First-principles data

Q: What does transition-state theory on r²SCAN+rVV10 give for the reaction Hf(NMe2)4 → C8H23HfN4* + H* (by C-H scission; Hf(NMe2)4 = tetrakis(dimethylamido)hafnium) at a full inhibitor layer of imidazole (bound by imidazole → C3H3N2* + ½ H2; 6.1 per nm²), less one molecule per cell, on pristine W(110) (1.48 nm² supercell, gas pressure 10 Pa) (remark: not checked against measurements; a product has no bond to the surface, and might desorb; assumes that the H is carried off; the inhibitors move aside, over an unknown barrier; with estimated vibrations)?
A: The log10 of the net rate per site in s⁻¹, ignoring competing reactions (150 °C) is -12.1, the log10 of the net rate per site in s⁻¹, ignoring competing reactions (250 °C) is -11.1 and the log10 of the net rate per site in s⁻¹, ignoring competing reactions (350 °C) is -10.4.

Task: estimate the transition-state theory on HSE06-D3(BJ)//r²SCAN+rVV10 result for the reaction MoO2Br* + H2 → MoHOBr(OH)* on amorphous Al$_{2}$O$_{3}$ with 7.2 OH/nm², functionalized by O-H* + MoO$_{2}$Br$_{2}$ → O-MoO$_{2}$Br* + HBr (1.11 nm² supercell, gas pressure 10 Pa) (remark: not checked against measurements; one patch of a glass that a learned potential made; the product can fall back, so it assumes a further step that takes 1 s; the slab has a lower form; with estimated vibrations).
Answer: log10 of the net rate per site in s⁻¹, ignoring competing reactions (150 °C) -16.2, log10 of the net rate per site in s⁻¹, ignoring competing reactions (250 °C) -14.3, log10 of the net rate per site in s⁻¹, ignoring competing reactions (350 °C) -13.8 and log10 of the net rate per site in s⁻¹, ignoring competing reactions (450 °C) -13.5

Task: estimate the transition-state theory on HSE06-D3(BJ)//r²SCAN+rVV10 result for the reaction O-H* + HfCp(OMe)3 → O-Hf(C5H5)(OMe)2* + MeOH (HfCp(OMe)3 = (cyclopentadienyl)trimethoxohafnium) at a full inhibitor layer of aniline (bound by aniline + OH* → C6H6N* + H2O; 4.2 per nm²), less one molecule per cell, on amorphous HfO$_{2}$ film surface with an areal OH density of 6.7/nm² (1.19 nm² supercell, gas pressure 10 Pa) (remark: not checked against measurements; from a constrained structure, not a true saddle; one patch of a glass that a learned potential made; the top may be a constrained point on the way into the layer; with estimated vibrations).
Answer: log10 of the net rate per site in s⁻¹, ignoring competing reactions (150 °C) 0.4, log10 of the net rate per site in s⁻¹, ignoring competing reactions (250 °C) -1.5 and log10 of the net rate per site in s⁻¹, ignoring competing reactions (350 °C) -2.8

Q: What does transition-state theory on ωB97M-V//r²SCAN+rVV10 give for the reaction Mo(CO)6 → Mo(CO)5* + CO on NH$_{2}$- and H-passivated Si(100)-(2×1) with one of each on every dimer and the NH$_{2}$ groups lined up on a single side of the row (1.18 nm² supercell, gas pressure 10 Pa) (remark: r2SCAN+rVV10 missed its lab check on sticking probabilities)?
A: The log10 of the net rate per site in s⁻¹, ignoring competing reactions (150 °C) is -11.5, the log10 of the net rate per site in s⁻¹, ignoring competing reactions (250 °C) is -9.4, the log10 of the net rate per site in s⁻¹, ignoring competing reactions (350 °C) is -7.9 and the log10 of the net rate per site in s⁻¹, ignoring competing reactions (450 °C) is -6.8.

Q: What does transition-state theory on HSE06-D3(BJ)//r²SCAN+rVV10 give for the reaction C4H10O3P* + H* → C4H10 + HO3P* at a full inhibitor layer of butylphosphonic acid (bound by BuPO3H2 + OH* → PC4H10O3* + H2O; 1.4 per nm²) on a-WO$_{3}$ with 4.1 OH/nm² (W native oxide model) (1.46 nm² of surface per supercell) (remark: r2SCAN+rVV10 missed its lab check on layers' densities and losses; a lower path may exist; one patch of a glass that a learned potential made; other bonds change too; with estimated vibrations)?
A: The log10 of the net rate per site in s⁻¹, ignoring competing reactions (150 °C) is -20.2, the log10 of the net rate per site in s⁻¹, ignoring competing reactions (250 °C) is -13.8, the log10 of the net rate per site in s⁻¹, ignoring competing reactions (350 °C) is -9.5 and the log10 of the net rate per site in s⁻¹, ignoring competing reactions (450 °C) is -6.4.

Q: What does transition-state theory on r²SCAN+rVV10 give for the reaction [C6H17N2Si]* + HfCp2Me2 → Me* + [C6H17N2Si]Hf(C5H5)2Me* (HfCp2Me2 = bis(cyclopentadienyl)dimethylhafnium) at a full inhibitor layer of bis(dimethylamino)dimethylsilane (bound by SiMe2(NMe2)2 → SiC6H17N2* + ½ H2; 1.9 per nm²), less one molecule per cell, on bare Ru(0001) (1.57 nm² cell, gas at 10 Pa) (remark: not checked against measurements; from a constrained structure, not a true saddle; the product can fall back, so it assumes a further step that takes 1 s; with estimated vibrations)?
A: The log10 of the net rate per site in s⁻¹, ignoring competing reactions (150 °C) is -20.8, the log10 of the net rate per site in s⁻¹, ignoring competing reactions (250 °C) is -16.7 and the log10 of the net rate per site in s⁻¹, ignoring competing reactions (350 °C) is -15.9.

Task: estimate the transition-state theory on r²SCAN+rVV10 result for the reaction MoCl5 → MoCl4* + Cl* at a full inhibitor layer of butanal (bound by butanal + H* → C4H9O*; 3.0 per nm²), less one molecule per cell, on hydroxylated monoclinic ZrO2(-111), with 4.5 bridging OH per nm² (1.33 nm² cell, gas at 10 Pa) (remark: not checked against measurements; an unconfirmed saddle; in the adsorbed product the ligand only bridges to the surface; other bonds change too; the true top may be higher; with estimated vibrations).
Answer: log10 of the net rate per site in s⁻¹, ignoring competing reactions (250 °C) 4.1, log10 of the net rate per site in s⁻¹, ignoring competing reactions (400 °C) 4.1 and log10 of the net rate per site in s⁻¹, ignoring competing reactions (550 °C) 4.0

Task: estimate the transition-state theory on rev-vdW-DF2//r²SCAN+rVV10 result for the reaction MoOCl4 → MoOCl3* + Cl* at a full inhibitor layer of 3-hexyne (bound by hexyne → C6H9* + ½ H2; 2.8 per nm²), less one molecule per cell, on bare TiN(100) surface (1.78 nm² supercell, gas pressure 10 Pa) (remark: not checked against measurements; its electronic state is in doubt; the product can fall back, so it assumes a further step that takes 1 s; with estimated vibrations).
Answer: log10 of the net rate per site in s⁻¹, ignoring competing reactions (250 °C) -3.7, log10 of the net rate per site in s⁻¹, ignoring competing reactions (400 °C) -2.7 and log10 of the net rate per site in s⁻¹, ignoring competing reactions (550 °C) -2.1

Task: estimate the transition-state theory on optB88-vdW//r²SCAN+rVV10 result for the reaction O-H* + Ru(EtCp)2 → O-Ru(EtCp)* + EtCpH (Ru(EtCp)2 = bis(ethylcyclopentadienyl)ruthenium) at a full inhibitor layer of bis(dimethylamino)dimethylsilane (bound by SiMe2(NMe2)2 + H* → SiC4H12N* + C2H7N; 2.0 per nm²), less one molecule per cell, on amorphous MoO$_{3}$ with an OH density of 4.1 nm⁻², as a model of native Mo oxide (1.46 nm² supercell, gas pressure 10 Pa) (remark: not checked against measurements; from a constrained structure, not a true saddle; one patch of a glass that a learned potential made; the adsorbed precursor is ionized, so this holds only at about one per cell; with estimated vibrations).
Answer: log10 of the net rate per site in s⁻¹, ignoring competing reactions (150 °C) -8.6, log10 of the net rate per site in s⁻¹, ignoring competing reactions (250 °C) -6.9 and log10 of the net rate per site in s⁻¹, ignoring competing reactions (350 °C) -5.9

Q: What does transition-state theory on rev-vdW-DF2//r²SCAN+rVV10 give for the reaction Ru(PhEt)(Et-chd) → RuC16H22(H)* (in which its Ru-C bond parts, with what it took from the surface in brackets; Ru(PhEt)(Et-chd) = (1-ethyl-1,4-cyclohexadiene)(ethylbenzene)ruthenium) on alpha-cristobalite SiO$_{2}$(101) with 4.9 surface Si-H sites/nm² (1.63 nm² supercell, gas pressure 10 Pa) (remark: this method missed its lab check on sticking probabilities; a lower path may exist; the product can fall back, so it assumes a further step that takes 1 s; with estimated vibrations)?
A: The log10 of the net rate per site in s⁻¹, ignoring competing reactions (150 °C) is -13.4, the log10 of the net rate per site in s⁻¹, ignoring competing reactions (250 °C) is -11.0, the log10 of the net rate per site in s⁻¹, ignoring competing reactions (350 °C) is -10.6 and the log10 of the net rate per site in s⁻¹, ignoring competing reactions (450 °C) is -11.0.

Task: estimate the transition-state theory on rev-vdW-DF2//r²SCAN+rVV10 result for the reaction C5H14NSi* → CH2* + C4H12NSi* at a full inhibitor layer of (dimethylamino)trimethylsilane (bound by SiMe3(NMe2) → SiC5H14N* + ½ H2; 2.0 per nm²) on pristine Rh(111) (0.99 nm² of surface per supercell) (remark: r2SCAN+rVV10 missed its lab check on layers' densities and losses; faster ways of decomposing weren't searched; its electronic state is in doubt; r2SCAN+rVV10's magnetism here may be an artefact; the product can fall back, so it assumes a further step that takes 1 s; the products may lie far above their lowest places; with estimated vibrations).
Answer: log10 of the net rate per site in s⁻¹, ignoring competing reactions (150 °C) 4.9, log10 of the net rate per site in s⁻¹, ignoring competing reactions (250 °C) 3.8, log10 of the net rate per site in s⁻¹, ignoring competing reactions (350 °C) 3.1 and log10 of the net rate per site in s⁻¹, ignoring competing reactions (450 °C) 2.6

Q: What does transition-state theory on r²SCAN+rVV10 give for the reaction Ru(acac)(CO)2* + H2 → RuH(CO)2* + Hacac on Cu2O(100) with 5.6 bridging OH per nm² (a model of copper's native oxide), carrying the product of O-H* + Ru(acac)2(CO)2 → O-Ru(acac)(CO)2* + Hacac (1.43 nm² supercell, gas pressure 10 Pa) (remark: not checked against measurements; a lower path may exist; the precursor's own reaction is doubtful; the reference surface relaxed to a lower form; the surface rearranged as it relaxed)?
A: The log10 of the net rate per site in s⁻¹, ignoring competing reactions (150 °C) is -8.7, the log10 of the net rate per site in s⁻¹, ignoring competing reactions (250 °C) is -6.6, the log10 of the net rate per site in s⁻¹, ignoring competing reactions (350 °C) is -5.2 and the log10 of the net rate per site in s⁻¹, ignoring competing reactions (450 °C) is -4.2.

Task: estimate the transition-state theory on optB88-vdW//r²SCAN+rVV10 result for the reaction Ru(tmm)(CO)3 → RuC6H6O2* + CO* (Ru(tmm)(CO)3 = tricarbonyl(trimethylenemethane)ruthenium) on Mo(110) with a (2×1) array of threefold-coordinated O adatoms at a coverage of 0.5 ML (1.12 nm² supercell, gas pressure 10 Pa) (remark: r2SCAN+rVV10 missed its lab check on sticking probabilities; a lower, reacted state exists; the product can fall back, so it assumes a further step that takes 1 s; with estimated vibrations).
Answer: log10 of the net rate per site in s⁻¹, ignoring competing reactions (150 °C) -5.2, log10 of the net rate per site in s⁻¹, ignoring competing reactions (250 °C) -7.2, log10 of the net rate per site in s⁻¹, ignoring competing reactions (350 °C) -8.5 and log10 of the net rate per site in s⁻¹, ignoring competing reactions (450 °C) -9.4

Q: What does transition-state theory on r²SCAN+rVV10 give for the reaction HfCp(NMe2)3 → Hf(C5H5)(NMe2)2* + NMe2* (HfCp(NMe2)3 = (cyclopentadienyl)tris(dimethylamido)hafnium) at a full inhibitor layer of isopropanol (bound by iPrOH → C3H7O* + ½ H2; 3.4 per nm²) on pristine Cu(111) (1.48 nm² supercell, gas pressure 10 Pa) (remark: not checked against measurements; the inhibitors move aside, over an unknown barrier; the product can fall back, so it assumes a further step that takes 1 s; with estimated vibrations)?
A: The log10 of the net rate per site in s⁻¹, ignoring competing reactions (150 °C) is -33.5, the log10 of the net rate per site in s⁻¹, ignoring competing reactions (250 °C) is -30.4 and the log10 of the net rate per site in s⁻¹, ignoring competing reactions (350 °C) is -28.3.

Q: What does transition-state theory on rev-vdW-DF2//r²SCAN+rVV10 give for the reaction MoCl5 → MoCl4* + Cl* at a full inhibitor layer of (dimethylamino)trimethylsilane (bound by SiMe3(NMe2) + H* → SiC3H9* + C2H7N; 2.8 per nm²) on hydroxylated wurtzite ZnO(0001), with 5.6 bridging OH per nm² (1.44 nm² cell, gas at 10 Pa) (remark: not checked against measurements; from a constrained structure, not a true saddle; in the adsorbed product the ligand only bridges to the surface; the polar slab has an unscreened field; the product can fall back, so it assumes a further step that takes 1 s; the top may be a constrained point on the way into the layer; with estimated vibrations)?
A: The log10 of the net rate per site in s⁻¹, ignoring competing reactions (250 °C) is -15.8, the log10 of the net rate per site in s⁻¹, ignoring competing reactions (400 °C) is -15.5 and the log10 of the net rate per site in s⁻¹, ignoring competing reactions (550 °C) is -15.4.

Task: estimate the transition-state theory on ωB97M-V//r²SCAN+rVV10 result for the reaction Ru(tmm)(CO)3 → Ru(tmm)(CO)2* + CO (Ru(tmm)(CO)3 = tricarbonyl(trimethylenemethane)ruthenium) on β-Si3N4(0001) with 6.0 Cl and 6.0 NH per nm² (1.50 nm² cell, gas at 10 Pa) (remark: r2SCAN+rVV10 missed its lab check on sticking probabilities).
Answer: log10 of the net rate per site in s⁻¹, ignoring competing reactions (150 °C) -14.7, log10 of the net rate per site in s⁻¹, ignoring competing reactions (250 °C) -11.8, log10 of the net rate per site in s⁻¹, ignoring competing reactions (350 °C) -9.7 and log10 of the net rate per site in s⁻¹, ignoring competing reactions (450 °C) -8.2